DFT results

At the CCSD(T)//ωB97X-D3(BJ) level, the gas-phase dissociation SeMe(vinyl) → Se(vinyl) + CH3 (remark: not checked against measurements) shows a bond cleavage energy at 0 K of 2.60 eV. At the r2SCAN-D4//ωB97X-D3(BJ) level, the gas-phase dissociation GeMe3(O2CH) → GeMe2(O2CH) + CH3 (remark: not checked against measurements) shows a bond cleavage energy at 0 K of 3.21 eV. At the ωB97M-V//ωB97X-D3(BJ) level, Cl atom loss from gaseous WCl₅(OH₂) to form WCl₄(OH₂) (remark: not checked against measurements) shows a bond cleavage energy at 0 K of 2.55 eV. According to ωB97M-V//ωB97X-D3(BJ), Cl atom loss from gaseous CH₃CCl₃ to form CH₃CCl₂ (parent molecule: 1,1,1-trichloroethane) (remark: not checked against measurements) has a bond cleavage energy at 0 K of 3.16 eV. At the r2SCAN-D4//ωB97X-D3(BJ) level, the gas-phase dissociation TeO2Br → TeOBr + O (remark: not checked against measurements) shows a bond cleavage energy at 0 K of 2.66 eV. At the PBE0-D3(BJ)//ωB97X-D3(BJ) level, the gas-phase dissociation PMe2(OtBu) → PMe2 + OtBu (remark: not checked against measurements) shows a bond cleavage energy at 0 K of 3.46 eV. According to PBE0-D3(BJ)//ωB97X-D3(BJ), F atom loss from gaseous CF₂BrI to form CFBrI (remark: not checked against measurements) has a bond cleavage energy at 0 K of 4.63 eV. According to B2GP-PLYP-D3(BJ)//ωB97X-D3(BJ), H atom loss from gaseous GeHF₂Cl to form GeF₂Cl (remark: not checked against measurements) has a bond cleavage energy at 0 K of 3.46 eV. According to CCSD(T)//ωB97X-D3(BJ), the gas-phase dissociation AsHPh → AsH + Ph (remark: not checked against measurements) has a bond cleavage energy at 0 K of 3.04 eV. At the CCSD(T)//ωB97X-D3(BJ) level, the gas-phase dissociation V(SH)4 → V(SH)3 + SH (remark: not checked against measurements; some of this molecule's thresholds have a large triples correction) shows a bond cleavage energy at 0 K of 2.85 eV. According to CCSD(T)//ωB97X-D3(BJ), the dissociation of gaseous Sn(SiH₃)₂ into Sn(SiH₃) and SiH₃ (remark: not checked against measurements) has a bond cleavage energy at 0 K of 2.19 eV. At the PBE0-D3(BJ)//ωB97X-D3(BJ) level, the gas-phase dissociation AlH(SH) → Al(SH) + H (remark: not checked against measurements) shows a bond cleavage energy at 0 K of 1.82 eV. According to B2GP-PLYP-D3(BJ)//ωB97X-D3(BJ), O atom loss from gaseous TaO₂(OH) to form TaO(OH) (remark: not checked against measurements) has a bond cleavage energy at 0 K of 6.81 eV. According to CCSD(T)//ωB97X-D3(BJ), F atom loss from gaseous SiF(OSiH₃) to form Si(OSiH₃) (remark: not checked against measurements) has a bond cleavage energy at 0 K of 6.56 eV. At the ωB97M-V//ωB97X-D3(BJ) level, the gas-phase dissociation BF3(PMe3) → BF3 + PMe3 (remark: not checked against measurements) shows a bond cleavage energy at 0 K of 0.65 eV. According to r2SCAN-D4//ωB97X-D3(BJ), the gas-phase dissociation SiH2(NMe2)2 → SiH2(NMe2) + NMe2 (remark: not checked against measurements) has a bond cleavage energy at 0 K of 3.58 eV. At the PBE0-D3(BJ)//ωB97X-D3(BJ) level, the gas-phase dissociation TaCl3(NH2) → TaCl3 + NH2 (remark: not checked against measurements; a ground state's spin is unsure) shows a bond cleavage energy at 0 K of 4.08 eV. According to ωB97M-V//ωB97X-D3(BJ), H atom loss from gaseous C₂H to form C2 (parent molecule: ethynyl radical) (remark: not checked against measurements) has a bond cleavage energy at 0 K of 4.95 eV. At the ωB97M-V//ωB97X-D3(BJ) level, the gas-phase dissociation SnCl2(OMe) → SnCl(OMe) + Cl (remark: not checked against measurements) shows a bond cleavage energy at 0 K of 1.79 eV. According to B2GP-PLYP-D3(BJ)//ωB97X-D3(BJ), the gas-phase dissociation InH(OEt) → In(OEt) + H (remark: not checked against measurements) has a bond cleavage energy at 0 K of 0.73 eV. At the ωB97M-V//ωB97X-D3(BJ) level, I atom loss from gaseous SnBrI₃ to form SnBrI₂ (remark: not checked against measurements) shows a bond cleavage energy at 0 K of 2.22 eV. At the B2GP-PLYP-D3(BJ)//ωB97X-D3(BJ) level, the gas-phase dissociation Ru(OAc)3 → Ru(OAc)2 + OAc (remark: not checked against measurements) shows a bond cleavage energy at 0 K of 3.28 eV. According to r2SCAN-D4//ωB97X-D3(BJ), the gas-phase dissociation CH3CO → CMe + O (parent molecule: acetyl radical) (remark: not checked against measurements) has a bond cleavage energy at 0 K of 7.94 eV. According to ωB97M-V//ωB97X-D3(BJ), the gas-phase dissociation SnH2(thf) → SnH(thf) + H (thf: tetrahydrofuran) (remark: not checked against measurements) has a bond cleavage energy at 0 K of 2.77 eV.